With DFT (r2SCAN), we obtain for a neutral Vac(Ag) center (site 1 of 3) in LaAg₅Zn₇ [#5] (26-atom cell) a near-Fermi-level density of states (DOS, window half-width ≈ 0.4 eV) of 0.355 states/eV per atom. With DFT (PBEsol), we obtain for YbAgBi [#186] (remark: doubtful: the average over energy may be far from the value at the Fermi level itself, and can even change the other way) a near-Fermi-level density of states (DOS, window half-width ≈ 0.4 eV) of 3.314 states/eV per atom. Calculations on an O(C) center (site 1 of 2) in Nb₄AlC₃ MAX phase (4.17% O) with r2SCAN+SOC yield a near-Fermi-level density of states (DOS, window half-width ≈ 0.4 eV) of 0.336 states/eV per atom. With DFT (r2SCAN), we obtain for Ta₃NbCo₈ [#44] a magnetic moment per atom of 1.12 μ_B/atom. Calculations on Ir3Zn7 [C2/m] with BEEF-vdW yield a calculated electronic band gap of 0.00 eV. Calculations on Rh₂BiPS₂ [#4] with MACE-MPA-0+D3(BJ) (machine-learned potential) yield a formation enthalpy of -0.60 eV/atom. Calculations on BaSb [#2] with DFT (r2SCAN) yield a V/N of 40.3 Å³/atom. Calculations on a neutral Vac(S) center (site 2 of 5) in Hg₂Zn₆S₅Se₃ [#160] (48-atom cell, from the pure elements) with DFT (LDA) (remark: doubtful: it includes the strain energy of another functional's geometry) yield a formation enthalpy of 2.82 eV. Calculations on a neutral Rb vacancy (6-fold site) in Rb3RhF6 [P-1] (30-atom cell) with DD-RSH-CAM (remark: doubtful) yield a calculated largest energy gap near the Fermi level of 3.942 eV. Calculations on a neutral Hf-on-Ru antisite in HfRu2FeC [P4/mmm] (30-atom cell) with DFT (r2SCAN) yield a near-Fermi-level density of states (DOS, window half-width ≈ 0.4 eV) of 0.469 states/eV per atom. Calculations on a neutral Vac(Ge) center (site 9 of 14) in SnGe₁₄Si [#160] (48-atom cell) with revTPSS yield a calculated HOMO-LUMO energy gap ΔE_HL of 0.000 eV. Calculations on a neutral Hᵢ center in CdGa₂O₄ [#111] (28-atom cell, from the pure elements) with vdW-DF-cx (remark: doubtful: it includes the strain energy of another functional's geometry) yield a formation enthalpy of 0.00 eV. Calculations on the (0 0 1) CaIrGaAl surface [#12] (21.3 Å film) with OFR2 yield a work function Φ of 3.90 eV. With HSE06+D3(BJ), we obtain for SrCa3S2Cl4 [Pm] a calculated electronic band gap of 4.75 eV. With optPBE-vdW, we obtain for a thin (111)-oriented layer of Mn₃Rh (about 8 Å thick, with Ir for the outermost Mn) a work function Φ of 5.32 eV. With DFT (r2SCAN), we obtain for Fe₅Rh [#12] a minimum distance between any two atoms of 2.467 Å.